ReSn4 (#139) was studied in optPBE-vdW, where its density of states within about 0.4 eV of the Fermi energy equals 0.566 states/eV per atom.
rock-salt InTe was studied in TM, where its density of states within about 0.4 eV of the Fermi energy equals 0.408 states/eV per atom.
Pt5Cu (#38) was studied in LDA, where its density of states within about 0.4 eV of the Fermi energy equals 1.372 states/eV per atom.
TaWMo2S8 (#156) (+1.5% (0001) biaxial strain, out-of-plane dimension fixed) was studied in r²SCAN+D3(BJ), where its density of states within about 0.4 eV of the Fermi energy equals 0.179 states/eV per atom, its E_strained − E_unstrained equals 7.250 meV per atom and its mean in-plane stress (negative in compression) equals 4.188 GPa.
V3Zn6Al2Ga (#12) ((001) biaxial strain, ε = -1.5%) was studied in optB86b-vdW, where its density of states within about 0.4 eV of the Fermi energy equals 0.386 states/eV per atom.
Zr2WN3 (#12) was studied in LDA+SOC, where its density of states within about 0.4 eV of the Fermi energy equals 0.382 states/eV per atom.
CoCuNi2 (#10) was studied in HSE06 (remark: doubtful: the cell isn't fully relaxed), where its density of states within about 0.4 eV of the Fermi energy equals 0.298 states/eV per atom, its spin polarization P close to the Fermi level equals -23.79 %, its maximum zone-centre vibrational frequency of the computational cell equals 265.4 1/cm, its maximum site-projected spin moment equals 2.165 μB and its mixing energy relative to CoNi3 and CoCu3 in the R-3m structure equals 6.203 meV per atom.
Within r2SCAN, ordered Si0.625Ge0.375 (#1) is found to have a density of states within about 0.4 eV of the Fermi energy of 0.107 states/eV per atom, a maximum zone-centre vibrational frequency of the computational cell of 442.1 1/cm and a mixing energy relative to Si and Ge in the Ia-3 structure of 13.87 meV per atom.
Within PBEsol, CaHf2Ir2 (#69) is found to have a density of states within about 0.4 eV of the Fermi energy of 0.601 states/eV per atom.
Within LDA, TiMo2SnS8 (#10) is found to have a density of states within about 0.4 eV of the Fermi energy of 0.630 states/eV per atom and a maximum site-projected spin moment of 0.000 μB.
Within r²SCAN+SOC, HfRh2Zn (Immm) is found to have a density of states within about 0.4 eV of the Fermi energy of 0.247 states/eV per atom.
Within r²SCAN+SOC, PtPd2Al (#140) is found to have a density of states within about 0.4 eV of the Fermi energy of 0.552 states/eV per atom.
AlB5P5As (Pm) (-1% uniaxial strain along [010]) was studied in PBEsol, where its density of states within about 0.4 eV of the Fermi energy equals 0.105 states/eV per atom, its E_strained − E_unstrained equals 0.887 meV per atom and its uniaxial normal stress (compression negative) equals -2.057 GPa.
Ca2LaYZn2 (Pm) was studied in r2SCAN, where its density of states within about 0.4 eV of the Fermi energy equals 0.926 states/eV per atom, its maximum zone-centre vibrational frequency of the computational cell equals 190.5 1/cm and its mixing energy relative to CaLaZn and CaYZn in the I4mm structure equals 15.28 meV per atom.
ordered GeS0.5Se1.25Te0.25 (#156) was studied in HSE06, where its density of states within about 0.4 eV of the Fermi energy equals 0.203 states/eV per atom.
Within r2SCAN, SrNiO3 (#221) is found to have a density of states within about 0.4 eV of the Fermi energy of 0.863 states/eV per atom and a maximum site-projected spin moment of 0.773 μB.
Within v2-sregTM, Hg4SiGe3Te4 (P3m1) (-2.25% biaxial strain in the (0001) plane) is found to have a density of states within about 0.4 eV of the Fermi energy of 0.242 states/eV per atom.
Within optB88-vdW, TaVIr2O8 (#71) ((001) biaxial strain, ε = +0.5%) is found to have a density of states within about 0.4 eV of the Fermi energy of 0.398 states/eV per atom, a spin polarization P close to the Fermi level of 29.60 % and a maximum site-projected spin moment of 1.088 μB.
Pt4ZnGa3Ge4 (#215) was studied in HSE06, where its density of states within about 0.4 eV of the Fermi energy equals 0.280 states/eV per atom.
Sr4Ir2Pt2C3N (#69) was studied in r²SCAN+SOC, where its density of states within about 0.4 eV of the Fermi energy equals 0.344 states/eV per atom.
Within LDA, ordered Y3Al0.5Ga0.5Se2 (#12) ((001) biaxial strain, ε = +1%) is found to have a density of states within about 0.4 eV of the Fermi energy of 0.302 states/eV per atom.
ordered Hf0.5Zr0.5SeS0.25Te0.75 (#6) was studied in optPBE-vdW, where its density of states within about 0.4 eV of the Fermi energy equals 0.208 states/eV per atom.
ordered WS1.5Se0.5 (#44) was studied in PBEsol, where its density of states within about 0.4 eV of the Fermi energy equals 0.462 states/eV per atom.
Within optB86b-vdW, In2Ga4AsP3BiSb (C2) is found to have a density of states within about 0.4 eV of the Fermi energy of 0.079 states/eV per atom.